{"compound": "MgCr6P4", "space_group": "P-6m2", "system": "neutral Mg_{Cr} defect (11-fold site), 33-atom cell, chemical potentials of the pure elements", "method": "HSE06 hybrid DFT", "remark": "doubtful: it includes the strain energy of another functional's geometry", "E_form [eV]": 0.06}
{"compound": "LaIrZn11", "space_group": "P-1", "system": "neutral O_{i} defect, 26-atom cell, chemical potentials of the pure elements", "method": "SevenNet-l3i5 (machine-learned potential)", "E_form [eV]": -2.33}
{"compound": "Mn2AgAl3", "space_group": "P4/mmm", "system": "neutral Al vacancy (next to 4 Al and 8 Mn), 24-atom cell, from the pure elements", "method": "DFT (PBEsol)", "E_form [eV]": 2.91}
{"compound": "Zr4NbZn5", "space_group": "P4/mmm", "system": "neutral v_{Zn} defect (site 3 of 3), 40-atom cell, chemical potentials of the pure elements", "method": "DFT (PBEsol)", "E_form [eV]": 1.82}
{"compound": "MgZrNb2O8", "space_group": "C2", "system": "neutral v_{O} defect (site 2 of 4), 24-atom cell, chemical potentials of the pure elements", "method": "DFT (PBEsol)", "E_form [eV]": 5.33}
{"compound": "Ca3Mg7In4", "space_group": "P-1", "system": "neutral Ca-on-Mg antisite (next to 2 Ca, 3 In and 5 Mg), 28-atom cell, from the pure elements", "method": "r2SCAN+D3(BJ)+SOC", "remark": "doubtful: it includes the strain energy of another functional's geometry", "E_form [eV]": 0.16}
{"compound": "VNiP", "space_group": "P-62m", "system": "neutral antisite vanadium on the phosphorus sublattice (9-fold site), 27-atom cell, chemical potentials of the pure elements", "method": "DFT (PBEsol)", "E_form [eV]": 3.53}
{"compound": "Ca2Rh3NiGa4", "space_group": "P-4m2", "system": "neutral v_{Ga} defect (site 2 of 3), 30-atom cell, chemical potentials of the pure elements", "method": "r2SCAN meta-GGA", "E_form [eV]": 2.11}
{"compound": "CsAg3Br6", "space_group": "P1", "system": "neutral Ag vacancy (6-fold site), 30-atom cell, from the pure elements", "method": "DFT (PBEsol)", "E_form [eV]": 1.18}
{"compound": "Hg2SSe", "space_group": "I-42d", "system": "neutral v_{Hg} defect, 32-atom cell, chemical potentials of the pure elements", "method": "vdW-DF2", "remark": "doubtful: it includes the strain energy of another functional's geometry", "E_form [eV]": 0.30}
{"compound": "Li2SiO3", "space_group": "Cmc21", "system": "neutral v_{Si} defect, 36-atom cell, chemical potentials of the pure elements", "method": "LAK", "remark": "doubtful: it includes the strain energy of another functional's geometry", "E_form [eV]": 12.07}
{"compound": "K2SrNiN6O12", "space_group": "Fm-3", "system": "neutral Sr-on-K antisite, 44-atom cell, from the pure elements", "method": "r2SCAN meta-GGA", "remark": "doubtful", "E_form [eV]": -1.31}
{"compound": "LaHfNO2", "space_group": "I212121", "system": "neutral v_{N} defect, 30-atom cell, chemical potentials of the pure elements", "method": "DFT (PBEsol)", "E_form [eV]": 4.29}
{"compound": "BeO", "space_group": "Pm-3n", "system": "neutral v_{Be} defect, 48-atom host supercell, O-rich regime", "method": "r2SCAN meta-GGA", "E_form [eV]": 2.75}
{"compound": "TaFePt2", "space_group": "I4/mmm", "system": "neutral Pt-on-Fe antisite, 36-atom cell, from the pure elements", "method": "r2SCAN meta-GGA", "E_form [eV]": -0.39}
{"compound": "Mo3Pd13", "space_group": "Amm2", "system": "neutral Pd_{Mo} defect (next to 1 Mo and 11 Pd), 32-atom host supercell, Mo-rich regime", "method": "rev-vdW-DF2", "remark": "doubtful: it includes the strain energy of another functional's geometry", "E_form [eV]": 0.07}
{"compound": "Ag9In2Ga", "space_group": "P4/mmm", "system": "neutral In vacancy, 24-atom cell, from the pure elements", "method": "DFT-LDA", "remark": "doubtful: it includes the strain energy of another functional's geometry", "E_form [eV]": 1.67}
{"compound": "CsSrF3", "space_group": "R-3c", "system": "neutral Li_{i} defect, 30-atom cell, chemical potentials of the pure elements", "method": "r2SCAN meta-GGA", "E_form [eV]": 1.68}
{"compound": "PdZn7", "space_group": "Fm-3m", "system": "neutral v_{Zn} defect (next to 2 Pd and 10 Zn), 32-atom host supercell, Pd-rich regime", "method": "HSE06 hybrid DFT", "remark": "doubtful: it includes the strain energy of another functional's geometry", "E_form [eV]": -0.01}
{"compound": "α-Gd2NCl3", "system": "neutral v_{Cl} defect (8-fold site), 24-atom cell, chemical potentials of the pure elements", "method": "r2SCAN meta-GGA", "remark": "doubtful: it includes the strain energy of another functional's geometry", "E_form [eV]": 4.41}
{"compound": "Cd7STe6", "space_group": "R3m", "system": "neutral v_{Te} defect (site 3 of 6), 42-atom cell, chemical potentials of the pure elements", "method": "DFT-LDA", "remark": "doubtful: it includes the strain energy of another functional's geometry", "E_form [eV]": 2.82}
{"compound": "Cu7Si", "space_group": "Fm-3m", "system": "neutral v_{Cu} defect (next to 12 Cu), 32-atom host supercell, Si-rich regime", "method": "r2SCAN meta-GGA", "E_form [eV]": 0.64}
{"compound": "TiTaNb6", "space_group": "Amm2", "system": "neutral H_{i} defect, 32-atom cell, chemical potentials of the pure elements", "method": "r2SCAN meta-GGA", "E_form [eV]": -0.52}
{"compound": "Rh2CoAl4", "space_group": "P4/mmm", "system": "neutral Co_{Rh} defect (site 2 of 2), 28-atom cell, chemical potentials of the pure elements", "method": "DFT-LDA", "remark": "doubtful: it includes the strain energy of another functional's geometry", "E_form [eV]": 0.99}